When Cl2/hydroxylated β-Ga2O3(010) with terminal and bridging OH coverages of 5.8 and 5.8 nm⁻² respectively (adsorbed as the whole molecule, 0.73 per square nanometre) is calculated with r2SCAN+rVV10, the minimum Cl-O distance between adsorbate Cl and surface O is 2.15 Å, the shortest donor-H-to-acceptor distance in O-H···Cl hydrogen bonds from the surface is 2.22 Å and the largest adsorption-induced change in Cl-Cl bond length is 0.181 Å. We ran r2SCAN molecular dynamics on the recoil ejection of O from the surface of fluorinated bixbyite Y2O3(111), with 9.3 F per nm² (PKA: O with 3 O–Y bonds to the surface, depth from topmost atom: 0.35 Å, E_PKA = 10.97 eV, direction: outward normal, cell: 1.94 nm², temperature: 0 K, one trajectory) and found that its O kinetic energy perpendicular to the surface at 4.75 fs is 9.92 eV, its O kinetic energy perpendicular to the surface at 9.96 fs is 7.48 eV, its O kinetic energy perpendicular to the surface at 15.02 fs is 5.30 eV, its O kinetic energy perpendicular to the surface at 22.42 fs is 3.48 eV, its O kinetic energy perpendicular to the surface at 31.33 fs is 2.57 eV and its O kinetic energy perpendicular to the surface at 39.61 fs is 2.17 eV.